Simulation summary

[DD-PBE0] BaSrRhH5 [Imm2], +2.4% uniaxial strain along [100], other dimensions held: computed band-gap energy = 0.93 eV
[HSE06@PBE] Li₅PS₄Cl₂ [Amm2, orthorhombic], uniaxially strained by -3% along [010]: computed band-gap energy = 3.66 eV
[HSE06] In₃S₄ [Fd-3m, cubic], (001) plane strained biaxially by +2%: computed band-gap energy = 0.00 eV
[BEEF-vdW] ordered La₄PTe₂Se₀.₅S₀.₅ [C2/m, monoclinic]: computed band-gap energy = 0.00 eV
[LDA] AgNCO [R3m]: computed band-gap energy = 1.70 eV
[TASK] CB₄Cl₆O [R3m, rhombohedral]: computed band-gap energy = 5.24 eV
[PBEsol+SOC] Ti2PtAl3 [P63/mmc]: computed band-gap energy = 0.00 eV
[HSE03] Pb₃Pd₂Hf₃ [P-62m, hexagonal]: computed band-gap energy = 0.00 eV